## SiH3SiHSiH3 on Si-terminated NiSi2(111) with 5.2 preadsorbed CH2CHCH2 per nm², 1.15 nm² cell
rev-vdW-DF2 results
remark: the surface itself rearranges; the layer has a lower arrangement that the search missed; the search may have missed a lower arrangement of the layer
shortest bond from adsorbate Si to surface Si: 2.51 Å
longest Si-H bond length within the adsorbate: 1.50 Å
Si-Si bond length within the adsorbate: 2.38 Å